Calculated properties

We ran r2SCAN+rVV10 on the manganese interstitial in orthorhombic GeSe (remark: a lower state may be missing; this charge state isn't settled) and found that its μ_Mn in the PAW sphere at defect charge state q = +2 is 4.21 Bohr magnetons, its μ_Mn in the PAW sphere at defect charge state q = 0 is 4.20 Bohr magnetons and its μ_Mn in the PAW sphere at defect charge state q = -1 is 4.13 Bohr magnetons.